Simulation summary

4H-Si (space group P63/mmc), +1% biaxial strain in the (11-20) plane
functional: DFT (PBEsol)
computed smallest direct gap: 1.147 eV
lab value: unstrained Si (Fd-3m): smallest direct gap 3.37 eV (298 K)

Ge3Si (space group C2/m), +2% uniaxial strain along [001]
functional: HSE06 hybrid DFT
computed smallest direct gap: 0.825 eV